PBE0-D3(BJ) on r²SCAN+rVV10 geometries run on HfSiO4 in the amorphous state, reaction Hf-O + CH3OH → Hf-OCH3 + H-O of one molecule with one Hf-O bond, attack at the Hf of one HfO7 unit, on a typical 2.19 Å bond whose leaving O is linked to 1 Si and 2 Hf at 87° and 136° to it (remark: not checked against measurements; a learned potential made the glass; other bonds change too; the search is unsure in glasses with a metal) finished: energy of the pre-reaction complex relative to the gas-phase molecule and the bare glass = -1.02 eV
rev-vdW-DF2 on r²SCAN+rVV10 geometries run on Ta2O5 in the amorphous state, reaction Ta-O + HBr → Ta-Br + H-O of one molecule with one Ta-O bond, one bond selected for low TS and product energies, r = 1.9 Å, CN(attacked Ta) = 5 O, CN(leaving O) = 2 Ta, angle at the leaving atom 147° (remark: not checked against measurements; a learned potential made the glass; the search is unsure in glasses with a metal) finished: energy of the pre-reaction complex relative to the gas-phase molecule and the bare glass = 0.51 eV
PBE0-D3(BJ) on r²SCAN+rVV10 geometries run on hydrogenated a-Si containing 10 atomic percent hydrogen (represented by H12Si108), reaction Si-H + HCl → Si-Cl + H2 of one molecule with one Si-H bond, for a typical Si–H bond of 1.5 Å, d(Si–H) = 1.50 Å and d(Si–Si) = 2.38, 2.39, 2.41 Å at the attacked Si, departing H coordinated to 1 Si (remark: not checked against measurements; a learned potential made the glass; some cells of the glass have a lower form) finished: energy of the pre-reaction complex relative to the gas-phase molecule and the bare glass = 0.61 eV
PBE0-D3(BJ) on r²SCAN+rVV10 geometries run on amorphous hydrogenated silicon carbonitride (a-SiCN:H) containing 21 at.% hydrogen (Si46N32C26H28 model), reaction Si-C + HCl → Si-Cl + H-C of one molecule with one Si-C bond, at one bond of length 1.94 Å chosen for a low saddle-point energy, nearest neighbours 2 N and 2 C for the attacked Si and 4 Si for the leaving C (at 85°, 91° and 134° relative to the bond) (remark: not checked against measurements; the glass is a bond-switching model; this glass's gap and easiest reactions may be those of defects) finished: energy of the pre-reaction complex relative to the gas-phase molecule and the bare glass = -0.60 eV
PBE0-D3(BJ) on r²SCAN+rVV10 geometries run on amorphous hydrogenated silicon-rich nitride (SiN:H) with 13 atomic percent hydrogen (simulation cell Si52N56H16), reaction Si-H + H2 → Si-H + H2 of one molecule with one Si-H bond, for one typical 1.46 Å Si–H bond, with the attacked Si bonded to 1 H, 2 N and 1 Si, and the leaving H to 1 Si (remark: not checked against measurements; the glass is a bond-switching model) finished: energy of the pre-reaction complex relative to the gas-phase molecule and the bare glass = -0.04 eV
r²SCAN on r²SCAN+rVV10 geometries run on a-SiO_x with x = 1.5 (simulation cell: Si44O66), reaction Si-O + HCl → Si-Cl + H-O of one molecule with one Si-O bond, one representative site, d(Si–O) = 1.63 Å, ∠Si–O–Si = 156°, attacked Si bound to 4 O, leaving O to 2 Si (remark: not checked against measurements; the glass is a bond-switching model) finished: energy of the pre-reaction complex relative to the gas-phase molecule and the bare glass = 0.15 eV
PBE0-D3(BJ) on r²SCAN+rVV10 geometries run on amorphous hydrogenated silicon carbide (a-SiC:H) containing 42 at.% hydrogen (Si40C44H60 model), reaction Si-H + H2S → Si-SH + H2 of one molecule with one Si-H bond, one site selected for low final-state energy, d(Si–H) = 1.49 Å, attacked Si with 1 H and 3 C neighbors, leaving H with 1 Si (remark: not checked against measurements; the glass is a bond-switching model) finished: energy of the pre-reaction complex relative to the gas-phase molecule and the bare glass = 0.42 eV
r²SCAN on r²SCAN+rVV10 geometries run on SiO2 (amorphous, ordinary density, from bond switching), reaction Si-O + HBr → Si-Br + H-O of one molecule with one Si-O bond, one representative site, d(Si–O) = 1.6 Å, ∠Si–O–Si = 155°, attacked Si bound to 4 O, leaving O to 2 Si (remark: not checked against measurements; the glass is a bond-switching model) finished: energy of the pre-reaction complex relative to the gas-phase molecule and the bare glass = 0.78 eV